Task: estimate the r²SCAN result for Y4NiPt3 [Pm].
Answer: unscreened plasma energy of free electrons 3.67 eV, least unscreened plasma energy over polarisations 2.91 eV, lowest plasmon 12.84 eV, plasmonic quality −ε1/ε2 at 633 nm 0.09, sunlight absorbed by an opaque piece 43 % and daylight through a 10 nm film 29 %

Q: What does r2SCAN+rVV10 shifted to the HSE06 gap give for C₁₄H₁₈ [P2₁/c, no. 14]?
A: The onset of direct absorption at 1 per μm is 5.60 eV, the theoretical onset above band gap is 0.22 eV, the onset of direct absorption at 10 per μm is 5.70 eV, the direct absorption at 589 nm is 0.00 per μm and the efficiency of an ideal solar cell 0.5 μm thick by direct absorption is 0.0 %.

Task: estimate the r²SCAN result for MgNi₃As₂ [C2/m, no. 12].
Answer: states at the Fermi level 0.45 per eV per atom

Task: estimate the r²SCAN result for ScF₃ [P6/mmm, no. 191].
Answer: hole mass (in the ab plane) 6.4 m_e and hole mass (along c) 2.4 m_e

Task: estimate the r2SCAN shifted to the HSE06 gap result for MgZr₄(PO₄)₆ [Pc, no. 7].
Answer: refractive index at 589 nm (at 57° from c) 1.68, refractive index at 589 nm (along b) 1.68 and refractive index at 589 nm (at 22° from a) 1.69

Q: What does r2SCAN+rVV10 give for Te [P63mc]?
A: The electron density of states mass is 0.16 m_e, the effective density of conduction states at 300 K is 1.6e+18 per cm³, the distance to the next conduction band is 0.33 eV, the hole mass is 0.32 m_e, the hole density of states mass is 0.42 m_e and the effective density of valence states at 300 K is 6.8e+18 per cm³.
As measured, Te (P3121) has a hole mass of 0.19 m_e (density-of-states).

Q: What does r2SCAN+rVV10 give for Cs₂CdO₂ [C2/m, no. 12]?
A: The distance to the next valence band is 0.00 eV.

Q: What does r²SCAN give for CaGaSiH [P3m1, no. 156]?
A: The nearest neighbours (Ga–H) is 1.73 Å, the nearest neighbours (Ca–H) is 2.38 Å and the nearest neighbours (Ga–Si) is 2.42 Å.

Task: estimate the r²SCAN result for La₂Rh₃AgGe₄ [P-4m2, no. 115].
Answer: interband ε2 (0.5 eV) 91, interband ε2 (0.75 eV) 61, interband ε2 (1 eV) 33, interband ε2 (1.25 eV) 23, interband ε2 (1.5 eV) 14 and interband ε2 (2 eV) 10

Q: What does r²SCAN give for Ca₂AgGa₄Al₃ [P-4m2, no. 115]?
A: The mean interband ε2 from 800 to 2500 nm is 28.

Task: estimate the r²SCAN result for Cs₂NaSbF₆ [R-3m, no. 166].
Answer: theoretical least direct gap 4.51 eV and theoretical band gap with spin-orbit coupling 4.23 eV

Q: What does r²SCAN give for Nb₃Cu₂N [P4₁32, no. 213]?
A: The volume is 14 Å³/atom.

Q: What does r²SCAN give for Pt₂ScO₆ [P-31m, no. 162]?
A: The magnetic moment is 0.1 μB/atom.

Task: estimate the r²SCAN result for Sc₂Au₄ZnIn [R-3m, no. 166].
Answer: states at the Fermi level per eV per atom of its element (Sc 3d) 0.91, states at the Fermi level per eV per atom of its element (Au 5d) 0.084, states at the Fermi level per eV per atom of its element (Zn 3d) 0.006, states at the Fermi level per eV per atom of its element (In 5s) 0.032 and states at the Fermi level per eV per atom of its element (In 5p) 0.45

Task: estimate the r²SCAN result for HfMnAs [P2₁/m, no. 11].
Answer: states at the Fermi level per eV per atom of its element (Hf 5d) 0.56, states at the Fermi level per eV per atom of its element (Mn 3d) 0.62, states at the Fermi level per eV per atom of its element (As 4s) 0.010 and states at the Fermi level per eV per atom of its element (As 4p) 0.069

Task: estimate the HSE06 result for Rb₂MnTe₂ [Ibam, no. 72].
Answer: theoretical band gap 3.1 eV